Calculated properties

DD-RSH-CAM run on triclinic C7H3ClN2O2 [P-1, No. 2] finished: theoretical Eg (direct) = 5.837 eV